Calculated properties

crystal, space group, case, functional, remark, result
perfluoronaphthalene (C10F8), -, at 1 GPa, rVV10, doubtful, mean electron mass 6.38 electron masses
BeCd7S6Se2, P3m1, -2% biaxial strain in the (11-20) plane, r2SCAN, -, "hole mass (harmonic mean over directions) 0.480 m_e; energy relative to the unstrained cell 5.198 meV/atom; mean in-plane stress, positive in tension -1.515 GPa"
InAl2Ni5, Cmmm, -, PBEsol+DMFT, -, largest lasting moment of a d shell in the paramagnet 0.074 μB; largest instantaneous moment of a d shell 0.992 μB; mass enhancement of the quasiparticles 1.333
FeNaRb2H6, P-3m1, -, BEEF-vdW, -, computed band gap 0.00 eV
FeO2Cl, C2/m, -, optPBE-vdW, -, net moment 0.06 μB per atom
AlRu3Mo4, Pmmm, -, r2SCAN, -, density of states within about 0.2 eV of the Fermi level 1.103 states/eV per atom
La4Y4SnGe3S2, Amm2, -, MACE-MPA-0 (machine-learned potential), -, lowest optical phonon at the zone centre (negative if imaginary) -55.07 cm⁻¹
Cu2BeSiTe4, I-42m, -, HSE06, -, computed band gap 0.82 eV